spinel zinc gallate, uniaxial strain ε = -1.5% along [110] by HSE => frequency of the lowest Γ-point optical mode (negative values denote imaginary frequencies) 131.1 cm^-1
monoclinic AlAs2In3N2 (space group Cm), at the lattice parameters of Ga3AlN2As2 by PET-OMat-S (machine-learned potential) => frequency of the lowest Γ-point optical mode (negative values denote imaginary frequencies) 11.84 cm^-1